Computed values

Hf2 N5 Ti2 V1 [I4/mmm, #139] by PBE -> density of states within about 0.2 eV of the Fermi level 0.485 states/eV per atom